Simulation summary

Within r2SCAN-D4/SMD//B3LYP-D4, the aqueous silicon nitride etch step in which water breaks the Si-N bond of the model cluster SiF₃-N(SiH₃)₂ with the help of ethylene diamine (3 additional explicit H₂O, etchant at 1 mol L⁻¹, associative reaction path) (remark: this method missed its lab check; no saddle was found, so a constrained structure stands in for it) is found to have a ΔG of TS1 for Si-O bond formation at 25 °C with respect to the separate reactants of 26.8 kJ mol⁻¹.

A full inhibitor layer of imidazole (bound by imidazole → C3H3N2* + ½ H2) on bare Cu(111) (1.48 nm² cell, 6.1 molecules per nm²) was studied in RPBE//r2SCAN+rVV10 (remark: r2SCAN+rVV10 missed its lab check on layers' densities and losses), where its mean per-molecule reaction energy (ΔE) equals 0.90 eV and its reaction energy of putting back the most weakly held molecule equals 1.72 eV.

Within vdW-DF2, InMe3 adsorbed on bare Ni(111) (coverage 1.20 per nm², intact) (remark: the same calculation in r2SCAN+rVV10 missed its lab check; at best metastable, as a reacted form is lower in r2SCAN+rVV10) is found to have an adsorption energy E_ads (negative = exothermic) of -0.64 eV.

Within r2SCAN+rVV10, the band of the Si-H stretch of SiH bonded to three O (8 modes per cell) on α-cristobalite SiO2(101) with 4.9 Si-H per nm² (computational cell 1.6 nm² in area) (remark: such values missed their lab check in r2SCAN+rVV10) is found to have a harmonic band position averaged over modes with intensities as weights of 2298 1/cm, an anharmonic vibrational frequency in the Morse approximation of 2221 1/cm and a harmonic frequency with H replaced by D of 1654 1/cm.

Within r2SCAN+rVV10//rev-vdW-DF2, CH3CHCH adsorbed on Ir(111) (remark: the same calculation in rev-vdW-DF2 missed its lab check; some starts fell apart, so it may be short-lived) is found to have an E_form using CH₄ gas and H₂ gas as references of 1.89 eV.

the elementary step TiBr* + H* → Ti* + HBr* on Al₃Ti(110) with Al termination was studied in harmonic transition-state theory on r2SCAN+rVV10//rev-vdW-DF2 (remark: the same calculation in rev-vdW-DF2 missed its lab check on barriers; the saddle is mainly another motion than the bond's breaking), where its log₁₀(k_−1/s⁻¹), reverse step, per site with θ = 1 for each reacting adsorbate, T = 300 °C equals 12.2.

Ni substituting for W at the Σ9 (114)[1-10] symmetric tilt grain boundary in bcc W (1 Ni atom per 0.21 nm² of GB, loaded normal to the GB at 0 K, lateral dimensions fixed, 34-site bicrystal, minimum width 4.5 Å, GB spacing 13 Å, strain relative to the clean bicrystal length, tension positive) was studied in r2SCAN meta-GGA, where its normal stress σ at a strain of 0% equals 11.8 GPa, its normal stress σ at a strain of 3% equals 20.8 GPa, its normal stress σ at a strain of 6% equals 27.6 GPa and its normal stress σ at a strain of 9% equals 31.3 GPa.

Within r2SCAN meta-GGA, an Y atom occupying a Si lattice site in Si₂ON₂ (Cmc2₁, No. 36) is found to have a nearest-neighbour distance dNN of Y (neighbour: O), charge +3 of 2.09 Å, an Y displacement from the ideal lattice site, charge state +3 of 2.48 Å, a nearest-neighbour distance dNN of Y (neighbour: O), charge 0 of 2.04 Å, an Y displacement from the ideal lattice site, charge state 0 of 0.88 Å, a nearest-neighbour distance dNN of Y (neighbour: O), charge -1 of 2.05 Å and an Y displacement from the ideal lattice site, charge state -1 of 0.40 Å.